Simulation summary

According to r2SCAN, a film, in (100) orientation, of Cu1 Fe1 Sb1 (about 8 Å thick, with Ag for the outermost Cu) has an electron work function of 4.5 eV.
According to PBEsol, V substituting for Mn in Mn2Ga5 (space group P4/mbm) (1 in 12) has a length of lattice vector a of 8.671 angstrom, a unit-cell parameter c of 2.654 angstrom, a mean dopant–neighbour distance over the 12 closest atoms of 2.642 angstrom and a change in cell volume per atom of 0.672 %.
According to HSE06, Ir2 O12 Y5 (space group No. 12) (remark: doubtful: the cell isn't fully relaxed) has an atomic volume of 13 Å³/atom.
At the r2SCAN level, Al2 Ga1 Ni9 (space group No. 123) shows a DOS within ~0.4 eV of E_F of 0.638 states/eV per atom, a spin polarisation in the vicinity of the Fermi level of -50.96 % and a highest spin magnetic moment among all atomic sites of 0.343 Bohr magnetons.
At the r2SCAN+D4+SOC level, Ga incorporated on the Hg sublattice (next to 2 Se and 2 Te) in Hg3 Mg1 Se2 Te2 (space group No. 25) (1 in 12) (remark: doubtful: it includes the strain energy of another functional's geometry) shows a ΔE_sub of -0.1 eV.
According to HISS, Mo2 S3 Te3 W1 (space group No. 8) (remark: doubtful) has a conduction-band effective mass of 0.50 m0.
At the rSCAN level, a Hg1 K1 Se1(001) slab (space group No. 12) (14.5 Å film) shows a calculated E_g^dir of 1.193 eV.
According to r2SCAN, an Al5 Mn1 Pd4(110) slab (space group No. 123) (4.3 Å film) has a mean nearest-neighbour distance of 2.585 angstrom, a geometric slab thickness excluding atomic radii of 2.254 angstrom and a closest atom–atom distance of 2.550 angstrom.
At the r2SCAN level, Se incorporated on the Te sublattice in Hf6 Ni1 Te2 (space group No. 157) (1 in 6) shows a ΔE_sub of -0.6 eV.
According to SCAN+rVV10, an Ag1 Rh2 Si1(110) slab (space group No. 123) (8.1 Å film) (remark: doubtful: it includes the strain energy of another functional's geometry) has a surface energy σ of 2.1 J/m^2.
At the PBEsol level, a F6 Hf1 Rb2(11-20) slab (space group No. 164) (6.1 Å film) shows a surface energy σ of 0.3 J/m^2.
At the r2SCAN level, neutral interstitial Se in Cd4 Hg1 Se6 Zn1 (space group No. 156) (48-atom cell) shows a largest displacement magnitude among host-lattice atoms of 1.132 angstrom.
According to HSE06, AlB2-type TaB2 (space group P6/mmm) has a DOS within ~0.4 eV of E_F of 0.270 states/eV per atom.
At the optB86b-vdW level, C1 Hf2 N2 Nb1 (space group No. 107) shows a DOS within ~0.2 eV of E_F of 0.303 states/eV per atom.
At the HSE06 level, Rh incorporated on the Os sublattice in Cs1 O4 Os1 Rb2 (space group No. 119) (1 in 4) shows a total spin magnetic moment of the cell of 5 Bohr magnetons and a highest spin magnetic moment among all atomic sites of 1.525 Bohr magnetons.
According to DD-r2SCANH, modified spinel Zn2SiO4 has a calculated largest spacing between adjacent energy levels near the Fermi level of 5.349 eV and a calculated HOMO-LUMO energy gap ΔE_HL of 5.349 eV. Measurements on Zn2SiO4 (willemite, R-3) find a band gap of 5.4 eV.
According to HSE06, Se incorporated on the N sublattice (site 2 of 3) in Hf3 N7 Zr4 (space group No. 146) (1 in 14) (remark: doubtful) has a ΔE_sub of 4.4 eV.
At the PBEsol level, the (100) surface of Au (space group C2/m) (8.9 Å film) shows a surface energy σ of 1.1 J/m^2. In the lab, Au (fcc, Fm-3m) shows a mean surface energy of 1.4 J/m² (solid surface tension).
At the HSE06+D3 level, a free-standing 2D crystal of Br3 In1 (space group No. 12) (2 layers) shows a mean nearest-neighbour distance of 2.689 angstrom, a vertical height h between the lowest and highest atoms of 9.708 angstrom and an average spacing between neighboring layers of 6.606 angstrom.
According to PET-OMat-S (machine-learned potential), a Co1 Mn3 Si1(001) slab (space group No. 198) (11.9 Å film) has a surface energy σ of 2.5 J/m^2.
At the HSE06 level, P substituting for Po in NaLiPo (space group P4/nmm) (1 in 8) (remark: doubtful: a missing or small moment may come from starting with too little spin, or none) shows a calculated largest spacing between adjacent energy levels near the Fermi level of 1.893 eV and a calculated HOMO-LUMO energy gap ΔE_HL of 0.000 eV.
At the SevenNet-0 (machine-learned potential) level, Ca1 Si1 Zn1 (space group No. 194) shows an atomic volume of 21 Å³/atom.
According to r2SCAN, Au1 Pd1 Ti2 Zr2 (space group No. 119) has a DOS within ~0.4 eV of E_F of 0.688 states/eV per atom, an isotropic shear modulus μ (Hill approximation) of 38.92 GPa, a VRH Young's modulus of 106.5 GPa, a Zr4PdAu–Ti4PdAu mixing energy (P4/mmm endmembers as reference) of 39.49 meV atom⁻¹, a ν_H of 0.368 and a longitudinal acoustic velocity (polycrystalline average) of 4.642 km/s.
At the r2SCAN+SOC level, a P2 Rh1 Ru1 Sr1(100) slab (space group No. 119) (7.9 Å film) (remark: doubtful: it includes the strain energy of another functional's geometry) shows a surface energy σ of 1.4 J/m^2.